{"formula": "trigonal MgCdBe₂Se₄ (magnesium cadmium beryllium selenide)", "sg": "P3m1", "xc": "GGA-PBEsol", "C13 [GPa]": 38.47, "C33 [GPa]": 139.7, "C44 [GPa]": 9.60, "ν (Hill average)": 0.359, "longitudinal wave speed cL in a polycrystal [km s⁻¹]": 4.310, "vt (polycrystal) [km s⁻¹]": 2.022}